Simulation summary

Mg6Pd2Zn (P-3m1), tin on the magnesium site (next to 3 Mg, 3 Pd and 1 Zn), sublattice concentration 1/24; PBEsol; electronic density of states near the Fermi level (within about 0.4 eV) 0.304 states/eV per atom
FeSi (Pm-3m); HSE06; electronic density of states near the Fermi level (within about 0.4 eV) 0.066 states/eV per atom
Pt9AgCu2 (P4/mmm); r2SCAN; electronic density of states near the Fermi level (within about 0.4 eV) 0.793 states/eV per atom
LaAl4 (I4/mmm), neutral Al vacancy (5-fold site), 25-atom cell; PBEsol; electronic density of states near the Fermi level (within about 0.4 eV) 0.467 states/eV per atom
Ba3ScTi2O9 (P-3m1), bismuth on the titanium site, sublattice concentration 1/4; r2SCAN; electronic density of states near the Fermi level (within about 0.4 eV) 0.320 states/eV per atom; spin polarization near EF -31.03 %; total magnetic moment per cell 0.987 Bohr magnetons; largest on-site spin moment 0.199 Bohr magnetons
PtRh2S4 (I4_1/amd); OFR2; electronic density of states near the Fermi level (within about 0.4 eV) 0.547 states/eV per atom
B2 RuSi, scandium on the ruthenium site, sublattice concentration 1/16; r2SCAN; electronic density of states near the Fermi level (within about 0.4 eV) 0.312 states/eV per atom
TbRh3B2 (P6/mmm); PBEsol; electronic density of states near the Fermi level (within about 0.4 eV) 1.279 states/eV per atom; spin polarization near EF -69.66 %; largest on-site spin moment 5.900 Bohr magnetons